Computed values

Crystal	Space group	Functional	Result
CaLa2Cu2Al7	R-3m	r²SCAN	unscreened Drude plasma frequency ħω_p 4.15 eV; smallest eigenvalue of the unscreened plasma frequency tensor 3.71 eV; lowest volume plasmon energy Ep 13.31 eV; plasmonic FOM (−Re ε/Im ε) at 633 nm 0.19; solar absorptivity of the opaque material 36 %; visible transmittance T_vis at a film thickness of 10 nm 16 %
BaPt4Al6	P-6m2	r²SCAN	unscreened Drude plasma frequency ħω_p 4.55 eV; smallest eigenvalue of the unscreened plasma frequency tensor 3.11 eV; lowest volume plasmon energy Ep 14.68 eV; plasmonic FOM (−Re ε/Im ε) at 633 nm 0.47; solar absorptivity of the opaque material 35 %; visible transmittance T_vis at a film thickness of 10 nm 32 %
Pd2RhTe6	C2/m	r²SCAN+rVV10	unscreened Drude plasma frequency ħω_p 2.79 eV; smallest eigenvalue of the unscreened plasma frequency tensor 1.72 eV; lowest volume plasmon energy Ep 17.61 eV; plasmonic FOM (−Re ε/Im ε) at 633 nm 0.03; solar absorptivity of the opaque material 45 %; visible transmittance T_vis at a film thickness of 10 nm 24 %
PuOs3B2	P6/mmm	r²SCAN	unscreened Drude plasma frequency ħω_p 3.42 eV; smallest eigenvalue of the unscreened plasma frequency tensor 3.05 eV; lowest volume plasmon energy Ep 17.01 eV; plasmonic FOM (−Re ε/Im ε) at 633 nm 0.14; solar absorptivity of the opaque material 43 %; visible transmittance T_vis at a film thickness of 10 nm 32 %
La2MgBi	P4/mmm	r²SCAN+rVV10	unscreened Drude plasma frequency ħω_p 2.53 eV; smallest eigenvalue of the unscreened plasma frequency tensor 1.87 eV; lowest volume plasmon energy Ep 11.32 eV; solar absorptivity of the opaque material 48 %; visible transmittance T_vis at a film thickness of 10 nm 20 %; width of the hyperbolic frequency range 0.00 eV
Ti2CrIn	P4/mmm	r²SCAN	unscreened Drude plasma frequency ħω_p 2.96 eV; smallest eigenvalue of the unscreened plasma frequency tensor 1.40 eV; lowest volume plasmon energy Ep 14.44 eV; solar absorptivity of the opaque material 46 %; visible transmittance T_vis at a film thickness of 10 nm 16 %; width of the hyperbolic frequency range 0.00 eV
HfNbCAs	P63mc	r²SCAN	unscreened Drude plasma frequency ħω_p 2.76 eV; smallest eigenvalue of the unscreened plasma frequency tensor 2.57 eV; lowest volume plasmon energy Ep 20.92 eV; solar absorptivity of the opaque material 46 %; visible transmittance T_vis at a film thickness of 10 nm 29 %; width of the hyperbolic frequency range 0.00 eV
YIr3B	Pm-3m	r²SCAN	unscreened Drude plasma frequency ħω_p 4.04 eV; lowest volume plasmon energy Ep 14.10 eV; solar absorptivity of the opaque material 50 %; visible transmittance T_vis at a film thickness of 10 nm 23 %; average imaginary part of the interband relative permittivity (800–2500 nm) 19
La2MgNi	P4/mmm	r²SCAN	unscreened Drude plasma frequency ħω_p 3.98 eV; smallest eigenvalue of the unscreened plasma frequency tensor 3.44 eV; lowest volume plasmon energy Ep 10.98 eV; plasmonic FOM (−Re ε/Im ε) at 633 nm 0.21; solar absorptivity of the opaque material 40 %; visible transmittance T_vis at a film thickness of 10 nm 25 %
LiSrGa	I4/mmm	r²SCAN	unscreened Drude plasma frequency ħω_p 3.10 eV; smallest eigenvalue of the unscreened plasma frequency tensor 1.42 eV; lowest volume plasmon energy Ep 10.57 eV; plasmonic FOM (−Re ε/Im ε) at 633 nm 0.24; solar absorptivity of the opaque material 47 %; visible transmittance T_vis at a film thickness of 10 nm 28 %
SrTeSe2	Pm	r²SCAN+rVV10	unscreened Drude plasma frequency ħω_p 5.12 eV; smallest eigenvalue of the unscreened plasma frequency tensor 0.34 eV; lowest volume plasmon energy Ep 15.19 eV; interband transition threshold 0.34 eV; plasmonic FOM (−Re ε/Im ε) at 633 nm 0.15; solar absorptivity of the opaque material 51 %
La2Pt3Ga5	Ibam	r²SCAN	unscreened Drude plasma frequency ħω_p 2.63 eV; smallest eigenvalue of the unscreened plasma frequency tensor 2.37 eV; lowest volume plasmon energy Ep 13.76 eV; plasmonic FOM (−Re ε/Im ε) at 633 nm 0.04; solar absorptivity of the opaque material 44 %; visible transmittance T_vis at a film thickness of 10 nm 32 %
Hf4Zn2CN	P-3m1	r²SCAN	unscreened Drude plasma frequency ħω_p 4.21 eV; smallest eigenvalue of the unscreened plasma frequency tensor 1.89 eV; lowest volume plasmon energy Ep 15.65 eV; solar absorptivity of the opaque material 46 %; visible transmittance T_vis at a film thickness of 10 nm 33 %; width of the hyperbolic frequency range 0.00 eV
YIn5	Cmmm	r²SCAN	unscreened Drude plasma frequency ħω_p 5.87 eV; smallest eigenvalue of the unscreened plasma frequency tensor 5.46 eV; lowest volume plasmon energy Ep 11.71 eV; plasmonic FOM (−Re ε/Im ε) at 633 nm 0.82; solar absorptivity of the opaque material 22 %; visible transmittance T_vis at a film thickness of 10 nm 13 %
VW	P4/nmm	r²SCAN	unscreened Drude plasma frequency ħω_p 7.18 eV; lowest volume plasmon energy Ep 10.90 eV; plasmonic FOM (−Re ε/Im ε) at 633 nm 0.01; solar absorptivity of the opaque material 36 %; visible transmittance T_vis at a film thickness of 10 nm 18 %; width of the hyperbolic frequency range 0.00 eV
BaCuGa6	P4/mmm	r²SCAN	unscreened Drude plasma frequency ħω_p 5.02 eV; smallest eigenvalue of the unscreened plasma frequency tensor 3.61 eV; lowest volume plasmon energy Ep 12.55 eV; plasmonic FOM (−Re ε/Im ε) at 633 nm 0.12; solar absorptivity of the opaque material 35 %; visible transmittance T_vis at a film thickness of 10 nm 21 %